Computed values

Formula  Case  Functional  Remark  Quadrupole coupling C_Q of ⁶⁷Zn [MHz]
glassy InGaZnO4  Zn atom (bonded to 4 O; to 5 O without the defect; 3.92 Å from the defect) at an O vacancy (charge 0; the missing O was bonded to 2 In, 1 Ga and 1 Zn; nearest metals In at 1.9 Å, Zn at 2.0 Å, Ga at 2.0 Å, In at 2.1 Å and Zn at 3.3 Å)  LAK on r2SCAN geometries  such values missed their lab check; a learned potential made the glass  43.4